DFT results

Formula	Symmetry	Case	Theory	Remark	Result
monoclinic Bi2Ag2CsRb3	Pm, no. 6	-	DFT-r2SCAN	-	bulk modulus 15 GPa
orthorhombic Mo2W3Ta3	Immm, no. 71	-	PET-OMat-S (machine-learned potential)	-	lowest optical phonon at the zone centre (negative if imaginary) 84.37 cm⁻¹
orthorhombic Zn7S3Se4	Imm2, no. 44	-	DFT-r2SCAN	-	mean electron effective mass 0.15 electron masses
orthorhombic Cu2BaO3	Cmmm, no. 65	-1% biaxial strain in the (001) plane	DFT-PBEsol	-	density of states within about 0.2 eV of the Fermi level 0.298 states/eV per atom; energy relative to the unstrained cell 3.463 meV/atom; mean in-plane stress, positive in tension -3.394 GPa
Fe2Co	P-3m1	+2.4% biaxial strain in the (0001) plane	PBEsol+SOC	-	net magnetic moment 2.30 μB per atom
W2Mo4AlGa	P-1	P-1 order	DFT-r2SCAN	-	volume 15.2 Å³ per atom
orthorhombic Zr2C3	Cmcm, no. 63	on the lattice of Zr2B3	DFT-PBEsol	-	density of states within about 0.2 eV of the Fermi level 0.305 states/eV per atom
tetragonal Cr2LaSi2	I4/mmm, no. 139	+0.8% uniaxial strain along [110]	DFT-r2SCAN	-	net magnetic moment 0.00 μB per atom
monoclinic Ga4InN5	Cm, no. 8	-	r²SCAN+rVV10	-	hole mass (harmonic mean over directions) 0.347 m_e
PdCo2RhO6	R3	R3 order with 50% unlike pairs	SOGGA11	-	largest spin moment on one atom 0.517 μB
trigonal CoRu7W2	P3m1, no. 156	-	PET-OMat-S (machine-learned potential)	-	elastic constant C44 113.5 GPa; Poisson's ratio (Hill average) 0.305; longitudinal speed of sound in a polycrystal 5.636 km/s; transverse speed of sound in a polycrystal 2.984 km/s; elastic Debye temperature 412.0 K
tetragonal strontium nickel tungstate	-	-1% uniaxial strain along [001]	DFT-r2SCAN	doubtful	hole mass (harmonic mean over directions) 0.710 m_e
Ti2Rh2CoCuAl2	P-4m2	-	PET-OMat-S (machine-learned potential)	-	volume 13.8 Å³ per atom
orthorhombic Y5P4S	Immm, no. 71	-	DFT-r2SCAN	-	elastic Debye temperature 447.4 K
monoclinic Sn2Ca4S3O5	Pm, no. 6	-0.5% biaxial strain in the (001) plane	DFT-HSE06	-	theoretical smallest direct gap 1.915 eV; energy relative to the unstrained cell 0.512 meV/atom; mean in-plane stress, positive in tension -0.794 GPa
trigonal Sn2GaAlBa2H2	P3m1, no. 156	-	DFT-r2SCAN	-	hole mass (harmonic mean over directions) 0.135 m_e
orthorhombic SnCd2PbTe4	Pmmm, no. 47	-	DFT (LDA)	doubtful: it includes the strain energy of another functional's geometry	formation energy -0.24 eV per atom
hexagonal HfZr4SiN2	P-6m2, no. 187	-	DFT (LDA)	-	theoretical band gap 0.00 eV
trigonal Hf3SSe3Te2	P3m1, no. 156	-	DFT (LDA)	-	density of states within about 0.2 eV of the Fermi level 0.222 states/eV per atom
triclinic C6H16O14	P-1, no. 2	-1% biaxial strain in the (001) plane	rVV10	-	mean electron effective mass 0.67 electron masses
PbMgSn3Se2Te3	Amm2	+1% biaxial strain in the (001) plane	DFT-r2SCAN	-	longest distance from Sn to its first shell of neighbours 3.558 Å; strain normal to the (001) plane -0.185 %
triclinic BiSbS4	P1, no. 1	P1 order with 60% unlike pairs	evGW@r²SCAN	doubtful: the step to a band edge, which was taken from another method's bands, may not hold here	theoretical band gap 1.45 eV
monoclinic C2H8FN4O4P	Cc, no. 9	at 3 GPa	PET-MAD-S 1.6+D3(BJ) (machine-learned potential)	-	lowest optical phonon at the zone centre (negative if imaginary) 37.11 cm⁻¹
trigonal W7Hf2	P-3m1, no. 164	-	DFT-r2SCAN	-	lattice constant a 4.563 Å; lattice constant c 8.366 Å; density 18.09 g/cm³; mean distance to the nearest neighbour 2.725 Å; shortest distance from Hf to its first shell of neighbours 2.785 Å; longest distance from Hf to its first shell of neighbours 3.220 Å